Simulation summary

An O atom (neighbours Ga at 1.88 Å (which has 4 O), In at 2.04 Å (4 O), In at 2.07 Å (5 O); 2.35 Å from the defect) at an O vacancy (charge +2; the missing O was bonded to 2 In and 1 Ga; nearest metals In at 2.1 Å, In at 2.5 Å, Ga at 2.6 Å, Ga at 3.2 Å and Zn at 3.6 Å) in low-density amorphous InGaZnO4 (5.53 g/cm³) (convolved with a 1 eV broadening function, energies calibrated on the observed peak of ZnO) was studied in r²SCAN with a full core hole (remark: such values missed their lab check; a learned potential made the glass; includes a lasting rearrangement of the glass), where its O K-edge NEXAFS peak position (5th of 5) equals 544.7 eV.